DFT results

As2O3, substitutional Ge on the As site (site 2 of 2) in a sheet, substituted fraction x = 1/8 by hybrid DFT (HSE06) -> calculated maximum gap around the Fermi energy 2.556 eV, calculated energy separation between the highest filled and lowest empty states 2.236 eV, total spin moment per cell 1 Bohr magnetons, maximum local spin moment 0.149 Bohr magnetons
SrBiAs (No. 63), (001) face, film thickness 10.8 Å by hybrid DFT (HSE06) (remark: doubtful) -> DOS within ~0.2 eV of E_F 0.425 states/eV per atom
Zn8N4HF3 (No. 21) by DFT (LDA) (remark: doubtful: it includes the strain energy of another functional's geometry) -> energy relative to the composition-weighted average of Zn2NF and Zn2NH in their I41/amd forms -6.091 meV atom⁻¹
Ag6TeO8 (No. 148), neutral H in an interstitial position, calculated in a cell of 30 atoms by hybrid DFT (HSE06) -> DOS within ~0.4 eV of E_F 0.241 states/eV per atom